tetragonal Nb<sub>5</sub>Se<sub>4</sub>(110) on cubic BeSe(110) by r2SCAN+rVV10 (remark: this method failed a lab check: work of separation) → ideal work of separation 0.427 J/m2
cubic CaTe(100)/cubic LuNiSb(100) heterojunction by r2SCAN+rVV10 with HSE06 band edges → VBO (CaTe − LuNiSb) -1.62 eV, CBO (CaTe − LuNiSb) 0.0650 eV
Te<sub>4</sub>Zr<sub>5</sub> (I4/m), partner: sapphire(0001) by r2SCAN+rVV10 → interfacial adhesion work W<sub>adh</sub> with α-alumina (0001) (DFT, r²SCAN+rVV10) 0.91 J/m2, r2SCAN+rVV10 ratio of work of adhesion on sapphire(0001) to work of cohesion 0.67, γ<sub>int</sub> with sapphire(0001) (r²SCAN+rVV10) 1.90 J/m2
Ca/Si(111) stack by r2SCAN with HSE06 band edges → n-type barrier height 0.485 eV, p-type barrier height 0.634 eV; vs measured: Ca on Si: Schottky barrier for electrons 0.4 eV (300 K, n-type)
Pm-3m LaZn(100) on Cm B4C(010) by r2SCAN+rVV10 with HSE06 band edges (remark: this method failed a lab check: a barrier's change between two metals on one substrate) → n-type barrier height 1.93 eV, p-type barrier height 1.85 eV
Cu<sub>2</sub>Te<sub>6</sub>TiTl<sub>2</sub>Zr (C2/m) by GGA-PBEsol → average volume per atom 26.1 Å³/atom
Fm-3m CaS(100) on R-3m La2GeI2(0001) by r2SCAN+rVV10 → ideal work of separation 0.260 J/m2, shortest film–substrate distance 3.46 Å, interface dipole (ID) 0.280 eV
cubic NaCl(100) on orthorhombic BaNb<sub>2</sub>O<sub>6</sub>(021) by r2SCAN+rVV10 → ideal work of separation 0.366 J/m2, shortest film–substrate distance 2.31 Å, interface dipole (ID) 0.412 eV